Computed values

[r2SCAN+rVV10] am-Al2O3 with a surface F concentration of 7.2 at./nm², surface Al atom (bonded to F and 4 O, and to Br of the adsorbate; 1.8 Å below the adsorbate-free surface's top heavy atom) beside intact adsorbed HBr, coverage 0.90 per nm² (remark: one small patch, and a learned potential made the glass; the surface is metastable, as it has a lower form; a bond of the surface opens): Al–F bond length = 1.81 Å, shortest Al–O bond length = 1.82 Å, d_max(Al–O) = 2.07 Å, substrate–adsorbate bond distance d(Al–Br) = 2.65 Å